Formula & Case & Method & Remark & Change in electron barrier height on polarisation reversal (pointing away from the electrode minus towards it) [eV] \\
\hline
MFM capacitor at 0 V (ferroelectric: Pca21 Hf₀.₅Zr₀.₅O₂ (111), both electrodes: Pt (111)) & 6 cation planes thick, ordered alloy, fcc Pt strained to fit the film, abrupt single-domain model, polarization counted from cubic fluorite, with 1/2 O removed and 1/2 N added for each outermost cation at its top interface, at the bottom electrode & PBEsol with a finer k-mesh on r²SCAN+rVV10 geometries & the same calculation in r2SCAN+rVV10 missed its lab check; an electrode reconstructed; includes any change in the interface's bonding & 0.04 \\
short-circuited Mo(110)/Hf₀.₅Zr₀.₅O₂(001)/Mo(110) capacitor with a polar Pca2_1 film & single-domain ordered alloy film of 8 cation planes at a biaxial strain of +1%, atomically sharp contacts to bcc molybdenum strained to match it, polarization with respect to the cubic fluorite phase & PBEsol with a finer k-mesh on r²SCAN+rVV10 geometries & the same calculation in r2SCAN+rVV10 missed its lab check; includes any change in the interface's bonding & 0.16 \\
short-circuited W(110)/Hf₀.₅Zr₀.₅O₂(001)/W(110) capacitor with a polar Pca2_1 film & 8 cation planes thick, ordered alloy, bcc W strained to fit the film, abrupt single-domain model, polarization counted from cubic fluorite, with Mo in place of the metal of the electrode's first plane at its top interface, at the bottom electrode & RPBE on r²SCAN+rVV10 geometries & the same calculation in r2SCAN+rVV10 missed its lab check; includes any change in the interface's bonding & -0.49 \\
MFM capacitor at 0 V (ferroelectric: Pca21 HfO₂ (111), both electrodes: Ag (111)) & single-domain film of 6 cation layers, sharp interfaces, fcc Ag electrodes strained to the film lattice, P relative to cubic fluorite & TASK on r²SCAN+rVV10 geometries & the same calculation in r2SCAN+rVV10 missed its lab check; the electrode is strained by up to 7.0%; an electrode reconstructed; includes any change in the interface's bonding & 0.64 \\
short-circuited Pt(111)/wurtzite Al₀.₆₇Sc₀.₃₃N(0001)/Pt(111) capacitor & 8 cation planes thick, ordered alloy with zigzag chains of the rarer cation, fcc Pt strained to fit the film, abrupt single-domain model, with 1 N removed and 1 O added for each outermost cation at its top interface, at the bottom electrode & PBEsol with a finer k-mesh on r²SCAN+rVV10 geometries & the same calculation in r2SCAN+rVV10 missed its lab check; a band edge is near the Fermi level in r2SCAN+rVV10, so carriers may spill into the film; includes any change in the interface's bonding & -0.58 \\
short-circuited TiN(111)/Hf₀.₅Zr₀.₅O₂(001)/TiN(111) capacitor with a polar Pca2_1 film and N-terminated electrodes & 8 cation planes thick, ordered alloy, rock-salt TiN strained to fit the film, abrupt single-domain model, polarization counted from cubic fluorite, with 1/2 O removed for each outermost cation at its top interface, at the bottom electrode & LDA on r²SCAN+rVV10 geometries & the same calculation in r2SCAN+rVV10 missed its lab check; an electrode reconstructed; includes any change in the interface's bonding & -1.68 \\
tetragonal (P4mm) PbZr₀.₅Ti₀.₅O₃(001) sandwiched between short-circuited Pt(001) electrodes & 16 cation planes thick, ending in (Zr,Ti)O2 below and PbO above, ordered alloy, fcc Pt strained to fit the film, abrupt single-domain model, at the top electrode & PBEsol with a finer k-mesh on r²SCAN+rVV10 geometries & the same calculation in r2SCAN+rVV10 missed its lab check; includes any change in the interface's bonding & 0.68 \\
wurtzite ZnO(0001) thin film sandwiched between MoSi₂(110) electrodes under short-circuit conditions & 8-cation-plane film, tetragonal MoSi₂ coherently strained to the film, abrupt interfaces, single domain & PBEsol with a finer k-mesh on r²SCAN+rVV10 geometries & the same calculation in r2SCAN+rVV10 missed its lab check; the electrode is strained by up to 5.6%; carriers spilled into the film in r2SCAN+rVV10, so barriers and fields reflect a pinned band edge, not the interface; includes any change in the interface's bonding & -0.68 \\